DFT results

When As<sub>4</sub>CoRh<sub>3</sub> (space group Pm) is calculated with r2SCAN meta-GGA, the mean separation ⟨d⟩ between rhodium and its 10 closest neighbors is 2.683 angstrom and the mean separation ⟨d⟩ between cobalt and its 10 closest neighbors is 2.632 angstrom. We ran r2SCAN meta-GGA on Ag<sub>2</sub>Ca<sub>4</sub>IrRh<sub>3</sub> (space group Cm) and found that its mean separation ⟨d⟩ between rhodium and its 10 closest neighbors is 2.916 angstrom and its mean separation ⟨d⟩ between iridium and its 10 closest neighbors is 2.908 angstrom.